Computed values

orthorhombic BaSrPd10 (space group Pmmm) by r2SCAN meta-GGA => volume 19 Å³ per atom
orthorhombic CoSbS3 (space group Pnma) by r2SCAN meta-GGA => computed band gap 0.5 eV
orthorhombic LaNi3Cu2 (space group Cmmm) by r2SCAN meta-GGA => states at the Fermi level per eV per atom of its element (La 5d) 0.38, states at the Fermi level per eV per atom of its element (La 4f) 0.044, states at the Fermi level per eV per atom of its element (Ni 3d) 0.55, states at the Fermi level per eV per atom of its element (Cu 3d) 0.11
rhombohedral Ag6BiCl12 (space group R-3) by r2SCAN+rVV10 => resistivity times mean free path along worst axis 114 ×10⁻¹⁶ Ω m², spin polarisation of current -56 %